Simulation summary

| Crystal | Space group | System | Functional | Remark | Result |
|---|---|---|---|---|---|
| amorphous Ga-Zn oxide (Ga:Zn = 1:5) | - | O atom (bonded to 4 Zn; 2.90 Å from the defect) at an O vacancy holding one H (charge +1; as H on metal; the missing O was bonded to 2 Ga and 1 Zn; nearest metals Ga at 1.7 Å, Zn at 2.0 Å, Ga at 2.9 Å, Zn at 3.1 Å and Ga at 3.4 Å) | r2SCAN | such values missed their lab check; a learned potential made the glass | quadrupole coupling C_Q of ¹⁷O 2.56 MHz; field-gradient asymmetry η 0.47 |
| baddeleyite (ZrO2) | - | substitutional chlorine on the oxygen site next to substitutional hafnium on the zirconium site, charge 0, spin 1/2, on the O site with 3 Zr at a mean 2.09 Å, about C1 symmetry, nucleus: Zr with 7 O at 2.06 to 2.29 Å, 3.12 Å from the atom with the most spin | HSE06 | hardly checked against measurements for such a metal; the orbital term is left out, and may be large; the isotropic part lacks core polarization | axial ⁹¹Zr hyperfine coupling b (A∥ = a + 2b) -6.70 MHz |
| Bi3SbTe6 | R-3m | hydrogen in an interstitial position, ordered alloy, at the chemical-potential limit that minimizes the defect formation energy, μ_H = -0.71 eV referenced to the element | r2SCAN+rVV10 with HSE06 band edges | a lower state may be missing; not checked against measurements | formation energy with Fermi level at valence band top (charge +1) 1.18 eV; formation energy with Fermi level at valence band top (charge 0) 1.85 eV; formation energy with Fermi level at valence band top (charge -1) 2.10 eV; formation energy with Fermi level in mid gap 1.53 eV |
| the reaction SiH3N(C(CH3)(NCH3))(CH3)* → SiH2N(C(CH3)(NCH3))(CH3)* + H* on Ni/Si-terminated NiSi(010) (axes b < a < c) | - | - | RPBE//rev-vdW-DF2 | it probably has a faster way to split | activation barrier from the adsorbed reactant 0.47 eV; energy of the transition state relative to the gas-phase reactant -0.04 eV |
| AlEt3 adsorbed on bare GaAs(110) | - | molecularly adsorbed at 0.74 per nm² | r2SCAN+rVV10 | partly dissociated, with a bond stretched by over 18% | deformation energy of the surface 0.65 eV; deformation energy of the adsorbate 2.55 eV; interaction energy of the deformed adsorbate and surface -4.79 eV; nonlocal dispersion term of the adsorption energy -0.54 eV |
| gaseous Ag2(C10H19N2)2 in the saturated vapor over solid Ag2(C10H19N2)2 (C10H19N2 has SMILES CC(C)(C)N=C1CCC(C)(C)[N-]1) | - | crystalline molecular solid, P21/c symmetry, primitive-cell Z = 2 | r2SCAN-D4//rev-vdW-DF2 | the same calculation in rev-vdW-DF2 missed its lab check on differences between like compounds; melting and decomposition are ignored; this method overstates metal-organics' vapor pressures, on average over tenfold; a very soft mode may overstate the entropy and pressure | mole fraction (at the temperature where the vapor pressure is 1 Torr) 1 |
| Al4Sb3As | P-43m | substitutional ruthenium on the aluminum site, alloy with ordered site occupancies | HSE06 | - | highest stable charge 1 e; lowest stable charge -1 e |
| polar o-HfO2 co-doped on the cation sublattice with Y (6.25%) and Mo (3.12%) | - | stress-free, one SQS (Hf29Y2MoO64), homogeneous switching, polar layers become spacers and spacers become polar | r2SCAN+rVV10 | another path to the same state is lower | volume per cation site (at the transition state) 35.53 Å³; calculated band gap (at the transition state) 2.6 eV |